DFT results

Compound	Symmetry	System	Method	Remark	Result
Au$_8$Mo	I4/mmm	with the lattice vectors of MoIr$_8$	HISS	-	density of states within about 0.2 eV of the Fermi energy 0.312 states/eV per atom; degree of spin polarisation around E$_F$ -4.69 %; largest local magnetic moment (spin contribution) 2.712 μB
ReCaSb₂	No. 129	-	DFT-r2SCAN	-	density of states within about 0.2 eV of the Fermi energy 0.577 states/eV per atom
Ge$_2$IrPdRu$_4$	P$\bar{4}$m2	with the lattice vectors of Fe$_4$IrPdGe$_2$	HSE03	doubtful: it relaxed to a cell whose proportions differ from the given one's by over 8%	density of states within about 0.2 eV of the Fermi energy 0.525 states/eV per atom
CuLaSe	P4/nmm	with the lattice vectors of LaAuSe	DFT-PBEsol	-	density of states within about 0.2 eV of the Fermi energy 0.137 states/eV per atom